Computed values

| compound | symmetry | theory | calculated direct gap Eg^dir [eV] |
|---|---|---|---|
| MgZr2SnO6 | Pc | r²SCAN+rVV10 | 2.08 |